Si dangling bond (Ge, O, Si back bonds) near the interface in HfO2/SiO2/Si0.5Ge0.5(001) strained to match Si, 0.4 Å into the Si0.5Ge0.5 from interface 4, the lower (001) face of Si0.5Ge0.5 against SiO2, total charge 0, reaction: among the atoms of Si• + HF, a step that breaks Hf-F and forms Si-F by LC-ωPBE (remark: one path at one site in one model; the reactants have a lower arrangement; not checked against measurements) => energy of the initial state relative to the neutral dangling bond alone and HF in the gas -1.90 eV
Ge3≡Ge• dangling bond near the HfO2/Ge(001) interface, 0.7 Å into the Ge from interface 2, the lower (001) face of Ge against HfO2, total charge 0, reaction: Ge• + HF → Ge-F + H by hybrid DFT (HSE06) (remark: one path at one site in one model; the released atom ends up bonded, not free; an end point may not be fully relaxed; not checked against measurements) => energy of the initial state relative to the neutral dangling bond alone and HF in the gas -0.58 eV, energy of the transition state relative to the neutral dangling bond alone and HF in the gas -0.49 eV
a Si dangling bond (backed by two N and one O) near the interface of Si2N2O on Si(001), 3.4 Å into the amorphous Si2N2O from interface 2, total charge 0, reaction: Si• + HF → Si-F + H by RPBE (remark: one path at one site in one model; the released atom ends up bonded, not free; an end point may not be fully relaxed; the reactants have a lower arrangement; not checked against measurements) => energy of the initial state relative to the neutral dangling bond alone and HF in the gas 0.83 eV